We ran r2SCAN meta-GGA on Y8RhIn3 (P63mc) and found that its mean Bader charge (Y) is 1.34 e, its mean Bader charge (Rh) is -3.37 e and its mean Bader charge (In) is -2.44 e.

When YScIn (P63/mmc) is calculated with r2SCAN meta-GGA, the mean Bader charge (Y) is 1.23 e, the mean Bader charge (Sc) is 1.21 e and the mean Bader charge (In) is -2.44 e.

We ran r2SCAN meta-GGA on cubic CrMnRhSi (F-43m) and found that its mean Bader charge (Cr) is 0.54 e, its mean Bader charge (Mn) is 0.61 e, its mean Bader charge (Rh) is -1.08 e and its mean Bader charge (Si) is -0.07 e.

We ran r²SCAN+rVV10 on CsPbBiTe3 (P21/m) and found that its mean Bader charge (Cs) is 0.77 e, its mean Bader charge (Pb) is 0.48 e, its mean Bader charge (Bi) is 0.87 e and its mean Bader charge (Te) is -0.71 e.

We ran r2SCAN meta-GGA on hexagonal MgTiB4 (P6/mmm) and found that its mean Bader charge (Mg) is 1.68 e, its mean Bader charge (Ti) is 1.58 e and its mean Bader charge (B) is -0.81 e.

We ran r²SCAN+U on SrBi4Cu3O12 (Im-3) and found that its mean Bader charge (Sr) is 1.63 e, its mean Bader charge (Bi) is 2.23 e, its mean Bader charge (Cu) is 1.16 e and its mean Bader charge (O) is -1.17 e.

We ran r2SCAN meta-GGA on cubic SrPd4Ge12 (Im-3) and found that its mean Bader charge (Sr) is 1.42 e, its mean Bader charge (Pd) is -0.64 e and its mean Bader charge (Ge) is 0.09 e.

We ran r2SCAN meta-GGA on ZrTiCu2 (P4/mmm) and found that its mean Bader charge (Zr) is 1.20 e, its mean Bader charge (Ti) is 1.27 e and its mean Bader charge (Cu) is -1.23 e.

When triclinic Cs2TiSe2S (P-1) is calculated with r²SCAN+rVV10, the mean Bader charge (Cs) is 0.81 e, the mean Bader charge (Ti) is 1.72 e, the mean Bader charge (Se) is -1.10 e and the mean Bader charge (S) is -1.14 e.

When tetragonal Ta5NbMo4 (P4/mmm) is calculated with r2SCAN meta-GGA, the mean Bader charge (Ta) is 0.43 e, the mean Bader charge (Nb) is 0.12 e and the mean Bader charge (Mo) is -0.57 e.

We ran r²SCAN+rVV10 on Ba2ZnSnS5 (Cmc21) and found that its mean Bader charge (Ba) is 1.49 e, its mean Bader charge (Zn) is 0.92 e, its mean Bader charge (Sn) is 1.67 e and its mean Bader charge (S) is -1.11 e.

When monoclinic NaTiVS4 (Cm) is calculated with r2SCAN meta-GGA, the mean Bader charge (Na) is 0.87 e, the mean Bader charge (Ti) is 1.87 e, the mean Bader charge (V) is 1.55 e and the mean Bader charge (S) is -1.07 e.

We ran r2SCAN meta-GGA on tetragonal NiPd4AlP (P4/mmm) and found that its mean Bader charge (Ni) is -0.07 e, its mean Bader charge (Pd) is -0.45 e, its mean Bader charge (Al) is 1.88 e and its mean Bader charge (P) is -0.02 e.

We ran r2SCAN meta-GGA on cubic RhPdAgIn (F-43m) and found that its mean Bader charge (Rh) is -0.40 e, its mean Bader charge (Pd) is -0.35 e, its mean Bader charge (Ag) is 0.02 e and its mean Bader charge (In) is 0.72 e.

We ran r²SCAN+U on triclinic ZnCr2VO6 (P1) and found that its mean Bader charge (Zn) is 1.37 e, its mean Bader charge (Cr) is 1.89 e, its mean Bader charge (V) is 2.18 e and its mean Bader charge (O) is -1.22 e.

When orthorhombic SrSnO2 (Pmmn) is calculated with r²SCAN+rVV10, the mean Bader charge (Sr) is 1.61 e, the mean Bader charge (Sn) is 1.12 e and the mean Bader charge (O) is -1.37 e.